Computed values

transition-state theory on r2SCAN+rVV10 predicts that bis(ethylcyclopentadienyl)ruthenium adsorbed on a full inhibitor layer of (dimethylamino)dimethyl(octyl)silane (bound by SiMe2(nOct)(NMe2) → SiC12H28N* + ½ H2; 1.3 per nm²) on Cu(111) (clean surface) (1.48 nm² supercell) (remark: not checked against measurements; with estimated vibrations) has an Arrhenius activation energy E<sub>a</sub>,des for desorption of the intact molecule, T = 250 °C of 0.64 eV, a lg(A/s⁻¹) for desorption of the undissociated molecule, T = 250 °C of 18.2, a log10(k<sub>des</sub>/s⁻¹) for molecular desorption at 150 °C of 10.6, a log10(k<sub>des</sub>/s⁻¹) for molecular desorption at 250 °C of 12.1 and a log10(k<sub>des</sub>/s⁻¹) for molecular desorption at 350 °C of 13.1. transition-state theory on ωB97M-V//r2SCAN+rVV10 predicts that HfCl4 adsorbed on a full inhibitor layer of butyl(dimethylamino)dimethylsilane (bound by SiMe2(nBu)(NMe2) + H* → SiC6H15* + C2H7N; 2.5 per nm²) on amorphous HfO<sub>2</sub> with 6.7 OH/nm² (1.19 nm² supercell) (remark: not checked against measurements; one patch of a glass that a learned potential made; with estimated vibrations) has an Arrhenius activation energy E<sub>a</sub>,des for desorption of the intact molecule, T = 250 °C of 0.44 eV, a log10(k<sub>des</sub>/s⁻¹) for molecular desorption at 150 °C of 11.2, a log10(k<sub>des</sub>/s⁻¹) for molecular desorption at 250 °C of 12.2 and a log10(k<sub>des</sub>/s⁻¹) for molecular desorption at 350 °C of 12.9. transition-state theory on rev-vdW-DF2//r2SCAN+rVV10 predicts that Si2Cl6 adsorbed on a full inhibitor layer of aniline (bound by aniline → C6H6N* + ½ H2; 2.7 per nm²), less one molecule per cell, on bare W(110) (1.48 nm² cell) (remark: not checked against measurements; with estimated vibrations) has an Arrhenius activation energy E<sub>a</sub>,des for desorption of the intact molecule, T = 400 °C of 0.55 eV, a log10(k<sub>des</sub>/s⁻¹) for molecular desorption at 250 °C of 11.5 and a log10(k<sub>des</sub>/s⁻¹) for molecular desorption at 400 °C of 12.8. transition-state theory on optB88-vdW//r2SCAN+rVV10 predicts that H2O adsorbed on a full inhibitor layer of butylphosphonic acid (bound by BuPO3H2 + H* → PC4H10O3* + H2; 5.1 per nm²) on 2×1-reconstructed Si(100) with both atoms of each dimer terminated by one H apiece (1.18 nm² supercell) (remark: r2SCAN+rVV10 missed its lab check on layers' densities and losses) has an Arrhenius activation energy E<sub>a</sub>,des for desorption of the intact molecule, T = 250 °C of 0.34 eV, a log10(k<sub>des</sub>/s⁻¹) for molecular desorption at 150 °C of 12.2 and a log10(k<sub>des</sub>/s⁻¹) for molecular desorption at 250 °C of 13.0. transition-state theory on optB88-vdW//r2SCAN+rVV10 gives MoO2Cl2 adsorbed on a full inhibitor layer of (dimethylamino)trimethylsilane (bound by SiMe3(NMe2) → SiC3H9* + C2H6N*; 1.1 per nm²) on Ru(0001), with a quarter layer of O in hcp hollows (2×2) (1.76 nm² cell) (remark: not checked against measurements; the inhibitors move aside, over an unknown barrier; with estimated vibrations) an Arrhenius activation energy E<sub>a</sub>,des for desorption of the intact molecule, T = 400 °C of 1.22 eV, a log10(k<sub>des</sub>/s⁻¹) for molecular desorption at 250 °C of 5.4, a log10(k<sub>des</sub>/s⁻¹) for molecular desorption at 400 °C of 8.0 and a log10(k<sub>des</sub>/s⁻¹) for molecular desorption at 550 °C of 9.7. transition-state theory on optB88-vdW//r2SCAN+rVV10 predicts that H2 adsorbed on AlN(0001), with NH2 on three in four of the top Al atoms and NH3 on the rest, carrying the product of Mo(MeCp)(CO)2(NO) → Mo(MeCp)(CO)(NO)* + CO (1.00 nm² supercell) (remark: not checked against measurements; the polar slab has an unscreened field) has an Arrhenius activation energy E<sub>a</sub>,des for desorption of the intact molecule, T = 250 °C of 0.06 eV, a log10(k<sub>des</sub>/s⁻¹) for molecular desorption at 150 °C of 11.8, a log10(k<sub>des</sub>/s⁻¹) for molecular desorption at 250 °C of 11.9, a log10(k<sub>des</sub>/s⁻¹) for molecular desorption at 350 °C of 12.0 and a log10(k<sub>des</sub>/s⁻¹) for molecular desorption at 450 °C of 12.0. transition-state theory on ωB97M-V//r2SCAN+rVV10 predicts that dicarbonyl(methylcyclopentadienyl)(nitrosyl)molybdenum adsorbed on a full inhibitor layer of (dimethylamino)trimethylsilane (bound by SiMe3(NMe2) + H* → SiC3H9* + C2H7N; 2.8 per nm²), less one molecule per cell, on amorphous SiO<sub>2</sub> with 4.1 OH/nm² (1.45 nm² supercell) (remark: not checked against measurements; one patch of a glass that a learned potential made; the slab has a lower form; with estimated vibrations) has an Arrhenius activation energy E<sub>a</sub>,des for desorption of the intact molecule, T = 250 °C of 0.67 eV, a log10(k<sub>des</sub>/s⁻¹) for molecular desorption at 150 °C of 9.9, a log10(k<sub>des</sub>/s⁻¹) for molecular desorption at 250 °C of 11.4 and a log10(k<sub>des</sub>/s⁻¹) for molecular desorption at 350 °C of 12.4. transition-state theory on rev-vdW-DF2//r2SCAN+rVV10 predicts that HfCl4 adsorbed on a full inhibitor layer of bis(dimethylamino)dimethylsilane (bound by SiMe2(NMe2)2 + H* → SiC4H12N* + C2H7N; 1.4 per nm²), less one molecule per cell, on native copper oxide modeled as Cu<sub>2</sub>O(100) with 5.6 bridging OH nm⁻² (1.43 nm² supercell) (remark: not checked against measurements; with estimated vibrations) has an Arrhenius activation energy E<sub>a</sub>,des for desorption of the intact molecule, T = 250 °C of 1.38 eV, a log10(k<sub>des</sub>/s⁻¹) for molecular desorption at 150 °C of 0.6, a log10(k<sub>des</sub>/s⁻¹) for molecular desorption at 250 °C of 3.7 and a log10(k<sub>des</sub>/s⁻¹) for molecular desorption at 350 °C of 5.9.